Simulation summary

PBEsol predicts that Si: the Si(001) surface with 1 N, 2 O and 2 H added, structure 251ba1 has a total energy change from the initial state of -1.84 eV.

PBEsol gives HfO2: the (−111) surface of monoclinic HfO2 with 2 F and 2 H added, and 1 O removed, structure 44a485 a total energy change from the initial state of -2.65 eV.

PBEsol predicts that GaN: GaN with 1 Mg, 2 O and 1 H added, and 1 N removed, in charge state −2, structure aa91ad has a total energy change from the initial state of -0.13 eV.

PBEsol predicts that SiO2: α-quartz with 1 N, 2 Na and 2 H added, and 1 O removed, in charge state +1, structure 37e6e7 has a total energy change from the initial state of 0.18 eV.